We ran r2SCAN+U on SrZnNiP2O8 [No. 2] and found that its highest phonon frequency is 1174 cm-1, its highest longitudinal phonon frequency at gamma is 1173 cm-1, its mean phonon frequency is 453 cm-1, its Debye temperature of the mean phonon frequency is 870 K, its widest phonon gap is 282 cm-1 and its zero point energy is 84.3 meV/atom.
When free carriers (electrons) in 4H-stannic sulfide is calculated with HSE06 + SOC, the Seebeck coefficient at 600 K (doping 1e+18 per cm³) is -581 μV/K, the Seebeck coefficient at 600 K (doping 1e+19 per cm³) is -384 μV/K, the Seebeck coefficient at 600 K (doping 1e+20 per cm³) is -197 μV/K and the Seebeck coefficient at 600 K (doping 1e+21 per cm³) is -72 μV/K.
When ordered Hf0.5Zr0.5Se0.5S2.5 [No. 6] is calculated with r2SCAN+rVV10 and r2SCAN, the elastic constant (C46) is 2.0 GPa.
When RhPtCuS4 [No. 74] is calculated with r²SCAN, the mean longitudinal polar phonon is 39 meV.
We ran HSE06 + SOC on Ga3In2As3S3 [No. 25] and found that its undoped Seebeck coefficient (a, 900 K) is -161 μV/K, its undoped Seebeck coefficient (b, 900 K) is -1013 μV/K and its undoped Seebeck coefficient (c, 900 K) is -729 μV/K.
When Ga2BaGe2O8 [No. 14] (temperature: 600 K) is calculated with r²SCAN, the cubic forces at classical thermal displacements percent of harmonic is 23, the four phonon percent of heat carrying phonons scattering is 26 and the tunnelling percent of conductivity is 37.
When NiY2BaO5 [No. 71] is calculated with r2SCAN+U, the vibrational free energy (50 K) is 53 meV/atom, the vibrational free energy (100 K) is 51 meV/atom, the vibrational free energy (200 K) is 39 meV/atom, the vibrational free energy (298 K) is 19 meV/atom, the vibrational free energy (600 K) is -83 meV/atom and the vibrational free energy (1000 K) is -274 meV/atom.
We ran r²SCAN on kesterite SnZnAg2Te4 and found that its band edge's slope at 300 K (valence edge at a fixed lattice) is -0.08 meV/K, its band edge's zero point shift (valence edge at a fixed lattice) is 4 meV and its band edge's shift at 300 K (valence edge at a fixed lattice) is -19 meV.
We ran HSE06 + SOC on free carriers (electrons) in AgP3O8 [No. 12] and found that its highest power factor over relaxation time (300 K) is 3.1 ×10¹⁰ W/(m K² s), its highest power factor over relaxation time (600 K) is 8.7 ×10¹⁰ W/(m K² s) and its highest power factor over relaxation time (900 K) is 16 ×10¹⁰ W/(m K² s).
We ran r²SCAN on Cu2MgSnSe4 [P-42m] and found that its states at Fermi level with spin-orbit coupling is 0.03 per eV per atom.
We ran r2SCAN + SOC on free carriers (electrons) in tetragonal double perovskite GaSr2SbO6 and found that its highest power factor over relaxation time (300 K) is 2.3 ×10¹⁰ W/(m K² s), its highest power factor over relaxation time (600 K) is 6.3 ×10¹⁰ W/(m K² s) and its highest power factor over relaxation time (900 K) is 12 ×10¹⁰ W/(m K² s).
When LiUO2(BO3) [P21/c] (at 600 K) is calculated with r²SCAN, the median speed (heat carriers along the worst direction) is 1.7 km/s and the median lifetime (heat carriers along the worst direction) is 9.7 ps.
We ran r²SCAN on GaPd [No. 198] and found that its mean phonon frequency (Pd) is 132 cm-1 and its mean phonon frequency (Ga) is 153 cm-1.
We ran r2SCAN + SOC on free carriers (electrons) in Sb2OTe2 [No. 12] (remark: The undoped crystal's own electrons and holes change the coefficient by 10 μV/K or more up to 10¹⁹ per cm³ at 300 K, up to 10²⁰ at 600 K and up to 10²⁰ at 900 K, and the second set's often at heavier doping and lower temperature too. Those values hang on the gap, and on giving electrons and holes the same relaxation time. r2SCAN usually makes a gap too narrow. HSE06 gives these bands a gap of 0.35 eV) and found that its Seebeck coefficient at 900 K (doping 1e+18 per cm³) is -92 μV/K, its Seebeck coefficient at 900 K (doping 1e+19 per cm³) is -101 μV/K, its Seebeck coefficient at 900 K (doping 1e+20 per cm³) is -144 μV/K and its Seebeck coefficient at 900 K (doping 1e+21 per cm³) is -35 μV/K.
When MnAsO4·H2O [No. 15] is calculated with r2SCAN+U, the mean on site force constant (Mn) is 332 N/m, the mean on site force constant (H) is 244 N/m, the mean on site force constant (As) is 766 N/m and the mean on site force constant (O) is 330 N/m.
We ran r²SCAN on barium iron arsenide [No. 139] (remark: In frozen waves, with the same functional and other k-points, the mode nearest to the one at 110 cm⁻¹ lies at 94, so that frequency is doubtful) and found that its percent change of axes for 1 percent of volume (a) is 0.30 and its percent change of axes for 1 percent of volume (c) is 0.39.